Computed values

1. (10-15)[1-210] symmetrical tilt boundary in hexagonal close-packed titanium: LDA + Landauer transport (remark: the same calculation in r2SCAN missed its lab check; its magnetic state is unsure) specific resistance 1.86 fΩ m², mean electron reflection probability 57.0 %, Landauer conductance per area 0.3064 ×10¹⁵ S/m²